Computed values

Crystal & Symmetry & Theory & Result \\
\hline
NaInGeTe$_4$ & I$\bar{4}$, no. 82 & r²SCAN+rVV10 & number of electrons in occupied 5s states per In atom 1.1; DOS-weighted average of E − E$_{VBM}$ over occupied In 5s states -5.51 eV; number of electrons in occupied 5p states per In atom 1.8; number of electrons in occupied 4s states per Ge atom 1.4; DOS-weighted average of E − E$_{VBM}$ over occupied Ge 4s states -8.92 eV; number of electrons in occupied 4p states per Ge atom 2.5 \\
Sc2RuInC & P4/mmm & DFT (r2SCAN) & number of electrons in occupied 5p states per In atom 2.5; mean energy of the filled indium 5p states measured from the Fermi level -2.58 eV; number of electrons in occupied 2p states per C atom 3.3; mean energy of the filled carbon 2p states measured from the Fermi level -4.09 eV \\